Computed values

Calculations on gamma-N₄Si₃ in Fd3̄m (+0.8% [110] uniaxial strain) with HSE06 yield a theoretical E_g^dir of 4.684 eV, an orientationally averaged effective hole mass (harmonic average) of 0.713 m₀, a ΔE vs. the undeformed cell of 1.034 meV/atom and a uniaxial stress (tension positive) of 5.304 GPa. In experiments on unstrained N4Si3 (c (cubic), Fd-3m), the band gap is 4.8 eV.
Calculations on orthorhombic AsAuNa₂S₄ in Pmn2₁ (in the AgNa₂AsS₄ lattice) with r²SCAN yield a theoretical band gap E_g of 1.22 eV.
With SevenNet-l3i5 (machine-learned potential), we obtain for monoclinic CoPdPt₂Si₄ in Pm a lowest zone-centre optic mode frequency (negative when imaginary) of 32.02 cm^-1.
Calculations on trigonal Ag₂Al₃ in P3̄m1 with rMS-RPBEl yield an electronic density of states near the Fermi level (within about 0.2 eV) of 0.304 states/eV per atom.
With PET-OMAD-S (machine-learned potential), we obtain for HfTaAl in P63/mmc a stiffness matrix element C44 of 47.46 GPa, a ν (Hill average) of 0.305, a longitudinal wave speed c_L in a polycrystal of 4.261 km s⁻¹, a speed of sound (shear waves, polycrystal) of 2.256 km s⁻¹ and an elastic Debye temperature θ_D of 286.6 K.
With PBEsol, we obtain for Zn2GeSnAs4 in I-42m a V/N of 23.7 Å³/atom.
Calculations on monoclinic Al₃AsS₂Se in Cm with r2SCAN+rVV10 yield a cell length a of 6.396 Å, a b of 10.37 Å, a length of lattice vector c of 5.370 Å, a volumetric mass density of 3.415 g/cc, a mean NN distance of 2.309 Å and an angle β between the conventional lattice vectors a and c of 125.3 °.
With PBEsol, we obtain for Ti2NbCrC3 in Cm a V/N of 11.0 Å³/atom.